First-principles data

bare, unpassivated (-111) surface of the monoclinic polymorph of HfO2, surface Hf atom (bonded to 6 O, and to Cl of the adsorbate; 1.3 Å below the adsorbate-free surface's top heavy atom; one of 3 alike) beside reacted SiMe2Cl2 (split into C2H6ClSi (on Hf and O) and Cl (on Hf)), adsorption density 0.76 nm⁻²
functional: r²SCAN+rVV10
remark: other products may be lower
shortest Hf–O bond length: 2.05 Å
length of the longest hafnium–oxygen bond: 2.19 Å
bond length between surface Hf and adsorbate Cl: 2.61 Å

α-alumina in R-3c, no. 167, F–vacancy complex (F_{O}–V_{O}), total spin moment of 0 μB in the +3 charge state and 1 μB in the +2 charge state, with a metastable structure in the +2 charge state
functional: HISS
remark: the pair isn't bound at some charges
configuration coordinate displacement ΔQ for the +3/+2 transition: 2.12 amu^½ Å
maximum displacement of any atom between the q = +3 and q = +2 geometries: 0.23 Å

gas-phase silylation reaction NiCl2 + SiHCl3 → Ni(SiCl3)Cl + HCl
functional: ωB97M-V//ωB97X-D3(BJ)
remark: not checked against measurements; an atom bridges the metal and another atom in the product
ΔH_rxn at 298 K: 99.6 kJ mol⁻¹
reaction Gibbs energy Δ_rG at 100 °C and 1 bar: 104.1 kJ mol⁻¹
reaction Gibbs energy Δ_rG at 200 °C and 1 bar: 105.3 kJ mol⁻¹
reaction Gibbs energy Δ_rG at 300 °C and 1 bar: 106.4 kJ mol⁻¹
reaction Gibbs energy Δ_rG at 400 °C and 1 bar: 107.6 kJ mol⁻¹

TiO2 in I41/amd, anatase structure, in tension along [001], other stresses relaxed
functional: r²SCAN
remark: not checked against measurements; in r2SCAN an instability sets in before the peak
engineering tensile strain at peak stress: 22.5 %

polar orthorhombic (Pca21) ZrO2 with uncompensated vacancies on 1.56% of the O sites, (001) film at -2% biaxial strain, Zr32O63 cell, uniform polarization reversal with the polar and spacer layers swapping roles
functional: LDA
remark: the same calculation in r2SCAN+rVV10 missed its lab check; real films switch at far lower fields
intrinsic switching field from the maximum slope of the energy path, forward: 10.3 MV/cm
theoretical intrinsic coercivity from the steepest slope of the polarization-reversal path, backward: 9.9 MV/cm

the reaction CuCl* + Al* → AlCl* + Cu* on Al/Cu-terminated θ-CuAl2(101)
functional: RPBE//rev-vdW-DF2
remark: this method puts whole depositions too far uphill
ΔE_rxn (species adsorbed separately): -0.36 eV

alpha-quartz silica in P3221, no. 154, C–Li complex (C_{O}–Li_{i}), total spin moment of 1 μB in the +2 charge state and 2 μB in the +1 charge state, with a metastable structure in the +1 charge state
functional: r²SCAN
remark: one charge is never the lowest (negative U); the pair isn't bound at some charges; one vibration describes it poorly; from an extrapolated curve; such barriers missed their lab check, and real ones can be far lower
E_b,n (classical, CC diagram, q = +2 before capture): 0.06 eV
ΔE_b for e⁻ capture (Marcus), initial charge state +2: 0.14 eV
nonradiative hole capture barrier in the Marcus approximation, charge state +1 before capture: 0.01 eV

aqueous cleavage of the B-O bond of [B(OH)F2-OSiH3]⁻ (a cluster model of borosilicate glass) by HF with H3O⁺, dissociative pathway, +3 explicit H2O, 1 M etchant preassociated
functional: ωB97M-V/SMD//B3LYP-D4
remark: this method missed its lab check
Gibbs energy of activation at 25 °C taken as the largest increase from the reactants or any preceding minimum: 50.7 kJ mol⁻¹
log10 of the Eyring rate constant per bond (s⁻¹) at 25 °C and 1 M preassociated etchant: 3.9

H-covered (000-1) surface of GaN, neutral Ca atom on Ga's site, H on 3 of every 4 surface atoms, 1.05 nm² slab cell
functional: r²SCAN+rVV10
remark: the polar slab has an unscreened field
Bader partial charge on calcium in the 2nd atomic layer: 1.50 e
Bader charge of the Ca atom in the sixth atomic layer: 1.45 e

clean wurtzite ZnO(10-10), band of the antisymmetric Hf-O stretch of O bonded to Hf and three Zn (mixed with the Zn-O stretch of O bonded to Hf and three Zn; one mode per cell) at the reacting site after the step HfCl4 → HfCl3* + Cl*, 1.3 nm² per periodic cell
functional: r²SCAN+rVV10
remark: such values missed their lab check in r2SCAN+rVV10; the product may have lower forms; less sure, as it couples to atoms that were held
harm. freq.: 539 cm-1

amorphous indium-zinc oxide (2:1 In:Zn), O atom (bonded to 4 In; 2.35 Å from the defect) at an O vacancy (charge 0; the missing O was bonded to 4 In; nearest metals In at 2.0 Å, In at 2.0 Å, In at 2.5 Å, In at 2.6 Å and In at 3.3 Å)
functional: HSE06 on r²SCAN geometries
remark: such values missed their lab check; a learned potential made the glass; it may ionize in a larger cell; includes a lasting rearrangement of the glass
¹⁷O quadrupole coupling C_Q (eQV_zz/h): 2.48 MHz

Ni(CO)4* → Ni(CO)3* + CO* on Si-terminated NiSi2(111) with 15.6 preadsorbed Si atoms/nm², slab cell with a surface area of 1.15 nm²
functional: RPBE//rev-vdW-DF2
reverse reaction barrier with respect to separately adsorbed products: 0.73 eV
transition-state energy relative to the gas-phase reactant: 1.26 eV

a 6-atom Bi cluster on Ag(111), lowest form found, unreacted with the surface
functional: GGA-PBEsol
remark: the same calculation in r2SCAN+rVV10 missed its lab check; a larger cell may hold a lower, longer shape
−E_form per atom of the adsorbed cluster, relative to isolated adatoms (positive = stable): 0.45 eV
dissociation energy for loss of one atom as an isolated adatom: 0.53 eV
average energy per atom needed to remove all atoms of the cluster from the surface to vacuum as free atoms: 3.25 eV
energy to split into supported clusters of 4 and 2 atoms: 0.46 eV
energy to split into supported clusters of 3 and 3 atoms: 0.05 eV

hexagonal osmium in P63/mmc, no. 194, unsupported (0001) film with a thickness of 1.08 nm, made, 5 atomic layers thick, top surface covered by an ordered hydrogen overlayer at 7.7 atoms nm⁻²
functional: PBEsol on rescaled r²SCAN geometries
remark: not checked against measurements
surface binding energy per adsorbed H atom with respect to ½ H2 (negative if favourable, not ZPE-corrected): -0.69 eV

gas-phase formation of SiHI2OC(CH3)(O) and H2 from SiH2I2 and CH3C(O)OH by protonolysis
functional: transition-state theory with Eckart tunneling on CCSD(T)//ωB97X-D3(BJ)
remark: the same calculation in ωB97M-V missed its lab check on rates; its basis overbinds saddles with such heavy atoms, so the barrier is probably too low
log10(k_∞/cm³ molecule⁻¹ s⁻¹) at 100 °C: -26.4
log10(k_∞/cm³ molecule⁻¹ s⁻¹) at 200 °C: -24.1
log10(k_∞/cm³ molecule⁻¹ s⁻¹) at 300 °C: -22.6
log10(k_∞/cm³ molecule⁻¹ s⁻¹) at 400 °C: -21.5

gaseous IrOBr4, name: tetrabromooxoiridium
functional: G0W0@ωB97X-D3(BJ)//ωB97X-D3(BJ)
remark: not checked against measurements
electron binding energy of occupied level 1, numbered downward from the highest with degenerate levels taken together: 9.8 eV
electron binding energy of occupied level 2, numbered downward from the highest with degenerate levels taken together: 9.9 eV
electron binding energy of occupied level 3, numbered downward from the highest with degenerate levels taken together: 10.1 eV
electron binding energy of occupied level 4, numbered downward from the highest with degenerate levels taken together: 10.5 eV
electron binding energy of occupied level 5, numbered downward from the highest with degenerate levels taken together: 10.6 eV
electron binding energy of occupied level 6, numbered downward from the highest with degenerate levels taken together: 10.7 eV

RhAl (CsCl prototype), Σ3 (112)[1-10] symmetric tilt grain boundary, Ge on Al site, lowest-energy site, one solute atom per 0.87 nm²
functional: r²SCAN
solute-to-nearest-Rh distance for the Ge solute: 2.53 Å
solute-to-nearest-Al distance for the Ge solute: 2.67 Å
Q_Bader(Ge solute): 0.19 e
site volume of the Ge solute from Voronoi tessellation: 13.7 Å^3

otherwise H-covered diamond(110) surface, reaction PH2* → PH* + H* (decomposition of an adsorbed fragment; the group's H moves to a surface C atom that is bonded to its site) at two bonded surface atoms (C-PH2 and bare C), A_cell = 1.07 nm²
functional: transition-state theory on rev-vdW-DF2//r²SCAN+rVV10
remark: r2SCAN+rVV10 missed its lab check on barriers
log₁₀[k(700 °C)/s⁻¹] for the barrier-crossing step: 10.1
log₁₀[k(900 °C)/s⁻¹] for the barrier-crossing step: 10.6
log₁₀[k(1100 °C)/s⁻¹] for the barrier-crossing step: 11.0

Nb in Im-3m, in tension along [111], other stresses relaxed
functional: r²SCAN
remark: past the first instability in r2SCAN
shortest interatomic distance d(Nb–Nb) at the highest stress for pairs that were neighbours before straining: 2.78 Å
max. Nb-Nb interatomic distance at max. stress (zero-strain neighbor list): 3.90 Å

SiH3SiH2–H bond-breaking step Si2H6* → SiH3SiH2* + H* on Si-terminated NbSi2(10-12) with 3.9 N(CH3)2 nm⁻² preadsorbed, slab cell with a surface area of 1.53 nm²
functional: rev-vdW-DF2
remark: this method missed its lab check on clean surfaces' barriers; the surface itself rearranges; the layer rearranges into a higher form than its reference, and a lower one may exist; an adsorbed state may be short-lived
reverse reaction barrier with respect to separately adsorbed products: 1.00 eV

WO3 (amorphous), reaction W-O + H2O → W-OH + H-O of one molecule with one W-O bond, one bond selected for low E_TS, r = 2.06 Å, CN(attacked W) = 6 O, CN(leaving O) = 2 W, θ(W–O–W) = 105°
functional: PBE0-D3(BJ) on r²SCAN+rVV10 geometries
remark: a learned potential made the glass; its cells are open ones, with large voids; the molecule falls apart with no barrier
computed HOMO–LUMO gap of the product cell at Γ: 4.72 eV

Al 4-atom cluster supported on TiN(111) with a complete F layer occupying the next layer of N sites
functional: r²SCAN+rVV10
remark: an idealized termination; this method missed its lab check; reactions weren't searched for, so a lower one may exist
energy of the surface-bond-breaking configuration relative to the lowest-energy intact configuration: -3.56 eV

amorphous In-Ga-Zn oxide (In:Ga:Zn = 3:1:2), In atom (with a share of the trapped electrons; neighbours O at 2.16, 2.23, 2.27, 2.28 and 2.36 Å; nearest metal In at 3.05 Å; 1.74 Å from the defect) at an O vacancy with one H 2.0 Å away (charge -1; as H on metal; the missing O was bonded to 3 In; the metals nearest to the vacant site are In at 1.7 Å, In at 1.7 Å, In at 2.2 Å, Ga at 3.6 Å and Ga at 3.6 Å)
functional: r²SCAN
remark: not checked against measurements; a learned potential made the glass; metals trap two of the electrons, and in HSE06 such forms are almost never as stable as charge +1; without the cell's charged background, about 0.2 eV higher per unit of positive charge; with the core hole its sign may differ
ΔE_B(In 1s, initial state) with respect to the pristine-film In average: 0.50 eV
change in the atom's initial-state In 1s binding energy on introducing the defect: 0.72 eV

reaction Ti(CH3NCH2)(N(CH3)2)2(Cp)* → Ti(N(CH3)2)2(Cp)* + CH3NCH2* on Si-terminated TiSi(210) (axes b < c < a)
functional: harmonic transition-state theory on r²SCAN+rVV10//rev-vdW-DF2
remark: the same calculation in rev-vdW-DF2 missed its lab check on barriers; the barrier may be too low, as DFT didn't follow the whole path
log₁₀ of the forward rate constant k_f (s⁻¹) at 200 °C: 11.0
log₁₀ of the forward rate constant k_f (s⁻¹) at 300 °C: 11.3
log₁₀ of the forward rate constant k_f (s⁻¹) at 400 °C: 11.5
lg(k_rev/s⁻¹) at 300 °C, site-normalised, unit coverages: -0.4

β-Si3N4(0001) with 6.0 NH2 and 6.0 NH per nm², band of the symmetric Si-Cl stretch of Cl bonded to Si (mixed with the skeletal bend at SiH bonded to two Cl and N; one mode per cell) at the reacting site after the step N-H* + SiHCl3 → N-SiHCl2* + HCl, 1.5 nm² cell
functional: r²SCAN+rVV10
remark: not checked against measurements; the product may have lower forms; less sure, as it couples to atoms that were held
absolute IR intensity A per cell (E-field perpendicular to the surface): 17 km/mol

gaseous WCp2H2, name: bis(cyclopentadienyl)dihydridotungsten
functional: binary-encounter-Bethe (BEB) theory on G0W0 levels//ωB97X-D3(BJ)
remark: not checked against measurements
Maxwellian-averaged ionization rate coefficient at an electron temperature of 2 eV: 2.8e-15 m³/s
Maxwellian-averaged ionization rate coefficient at an electron temperature of 3 eV: 1.4e-14 m³/s
Maxwellian-averaged ionization rate coefficient at an electron temperature of 5 eV: 6.5e-14 m³/s
Maxwellian-averaged ionization rate coefficient at an electron temperature of 10 eV: 2.7e-13 m³/s

amorphous Ga2O3, Ga atom (bonded to 5 O; to 6 O without the defect; 2.64 Å from the defect) at interstitial H (charge +1; as a hydroxyl; nearest metals Ga at 2.3 Å, Ga at 2.6 Å, Ga at 2.7 Å, Ga at 2.7 Å and Ga at 2.9 Å)
functional: HSE06 on r²SCAN geometries
remark: such values missed their lab check; a learned potential made the glass
⁷¹Ga C_Q: -19.7 MHz

oxygen vacancy in amorphous In–Ti–O (In:Ti = 5:1), averaged over sites, Fermi level at E_C, chemical potential from ½O2
functional: DD-PBE0
remark: a learned potential made the glass; not checked against measurements; single trapped electrons weren't searched, and may be lower in hybrids; some of its traps are shallow in r2SCAN, and may ionise in a larger cell
E^f (q = 0): 3.41 eV

BP (F-43m) with Si on 6.25% of the B sites (2.7×10²¹ cm⁻³), periodic array of neutral dopants, at the undoped r2SCAN lattice, no spin-orbit coupling
functional: r²SCAN
remark: not checked against measurements
Fermi level relative to the conduction band minimum in the rigid-band model of the undoped host with the same number of electrons: 0.468 eV
density of states at E_F with the host bands unperturbed and E_F shifted to give the same electron concentration: 9.4e+21 per eV per cm³

the aqueous cleavage of the W-O bond of WO2(OH)-OWO2OH (a cluster model of WO3) by H2PO4⁻, 3 further explicit waters, etchant at 1 mol/L, a path on which the metal first binds the new group
functional: ωB97M-V/C-PCM//B3LYP-D4
remark: this method missed its lab check; includes the metal's uptake of water; the metal may hold too few waters; forms with a further bridge, which can be much lower, were left out
complexation free energy at 25 °C (reactant complex minus separated reactants): -106.9 kJ mol⁻¹
first transition-state free energy referenced to the reactants at infinite separation (tungsten–oxygen bond formation, 25 °C): -89.3 kJ mol⁻¹
ΔG for forming the first intermediate, with the bond unbroken and a new non-water ligand on the metal, from the separate reactants at 25 °C: -118.4 kJ mol⁻¹
G(TS2) − ΣG(isolated reactants) for the W–O bond-forming step at 25 °C: -100.7 kJ mol⁻¹
second-intermediate free energy referenced to the free reactants (bond not yet broken, entering group other than water bonded to the metal, 25 °C): -118.0 kJ mol⁻¹
relative Gibbs energy of TS3 (W-O scission, 25 °C, separated reactants = 0): -86.8 kJ mol⁻¹

cubic boron phosphide in F-43m, no. 216, under uniaxial tension along [111], all other stress components relaxed
functional: r²SCAN
Young's modulus E in the linear elastic regime: 428 GPa

bixbyite indium oxide in Ia-3, no. 206, Mg–N complex (Mg_{In}–N_{O}), charge +1, C1 symmetry, local vibrational mode: the highest of 2, mainly a stretch of O-N
functional: RPBE at r²SCAN's lattice
remark: its lab check passed, but had no case like this
harm. freq.: 993 cm-1